According to B2GP-PLYP-D3(BJ)//ωB97X-D3(BJ), the gas-phase dissociative electron attachment e⁻ + Ti(C5Me5)(OMe)2 → Ti(OMe)2 + C5Me5⁻ (remark: not checked against measurements) has a thermodynamic threshold (T = 0 K) of 2.72 eV.